DFT results

Calculations on wurtzite Zn$_{0.67}$Mg$_{0.33}$O:In with 4.17% cation-site substitution and 2.08% of cation sites vacant for charge compensation (no applied stress, one SQS realization with cell contents Zn$_{29}$Mg$_{16}$In$_2$O$_{48}$) with HSE06 (remark: not checked against measurements) yield a unit-cell parameter a of 3.283 Å and a lattice parameter c of 5.145 Å.

With r2SCAN, we obtain for (Ca, Hf)-codoped Al$_{0.67}$Sc$_{0.33}$N in the rocksalt structure (8.33% and 8.33% of cation sites, respectively) (no applied stress, one SQS realization with cell contents Al$_{24}$Sc$_{16}$Hf$_4$Ca$_4$N$_{48}$) (remark: not checked against measurements) a unit-cell parameter a of 4.346 Å.

Calculations on rock salt AlN with B on 4.17% of the cation sites and Gd on 4.17% of the cation sites (stress-free, one quasi-random Al44B2Gd2N48 cell) with LDA (remark: not checked against measurements) yield a unit-cell parameter a of 4.074 Å.

With LDA, we obtain for perovskite SrZrO$_3$:Mg,La (1 Mg_Zr + 2 La_Sr per 8 f.u.) (most stable configuration found, fully relaxed, P1 symmetry, pseudocubic a ≤ b ≤ c) (remark: not checked against measurements) a cell parameter a of 4.035 Å, a cell length b of 4.043 Å, a c of 4.044 Å, a volume per formula unit of 65.97 Å³, a mean interoctahedral B–X–B bond angle of 152.7 degrees and a max. cell-angle deviation from 90° of 0.8 degrees.

With RPBE, we obtain for BN [P6$_3$mc, #186] (B4 structure) an a-axis lattice constant of 2.568 Å and a c of 4.245 Å.

Calculations on polar orthorhombic (Pca21) HfO2 with Al on 9.38% of the cation sites and V on 9.38% of the cation sites (stress-free, one quasi-random Hf26Al3V3O64 cell) with PBEsol (remark: not checked against measurements) yield a unit-cell parameter a of 5.251 Å, a b-axis length of 4.954 Å and a lattice parameter c of 5.012 Å.

With LDA, we obtain for a rutile-type TiO$_2$–ZrO$_2$ superlattice with (100) interfaces (alternating blocks of 7 and 1 cation layers, unstressed cell, P2/m, crystallographic axes of ideal rutile) (remark: not checked against measurements; the rutile cell can't hold a distortion that may lower it) a cell parameter a of 4.587 Å, a cell length b of 4.576 Å, a c of 2.963 Å and a volume per formula unit of 31.10 Å³.

Calculations on a periodic (110) heterostructure of alternating B1-phase MgO and ZnO layers (2 and 2 cation planes in turn, stress-free, space group Pmmn, pseudocubic axes a ≤ b) with LDA (remark: not checked against measurements) yield a cell parameter a of 4.191 Å, a cell length b of 4.191 Å, a c of 4.188 Å, a volume per formula unit of 18.39 Å³ and a max. cell-angle deviation from 90° of 0.3 degrees.

Calculations on layered hexagonal (held flat) AlN with Zn on 4.17% of the cation sites and O on 4.17% of the anion sites (stress-free, one quasi-random Al46Zn2N46O2 cell) with PBEsol (remark: not checked against measurements) yield a unit-cell parameter a of 3.305 Å and a lattice parameter c of 4.161 Å.

When BAs (cubic, F-43m) at ambient pressure is measured, a = 4.777 Å (298 K). With PBEsol, we obtain for BAs [F$\bar{4}$3m, #216] (P = 4 GPa, hydrostatic and constant) an a-axis lattice constant of 4.724 Å.

With LDA, we obtain for Si-doped rocksalt Zn$_{0.67}$Mg$_{0.33}$O with Si on 4.17% of cation sites and charge-compensating cation vacancies on 4.17% (no applied stress, one SQS realization with cell contents Zn$_{28}$Mg$_{16}$Si$_2$O$_{48}$) (remark: not checked against measurements) a unit-cell parameter a of 4.180 Å.

With LDA, we obtain for (Li, Ti)-codoped GaN in the rocksalt structure (12.5% and 25% of cation sites, respectively) (no applied stress, one SQS realization with cell contents Ga$_{30}$Ti$_{12}$Li$_6$N$_{48}$) (remark: not checked against measurements) a unit-cell parameter a of 4.192 Å.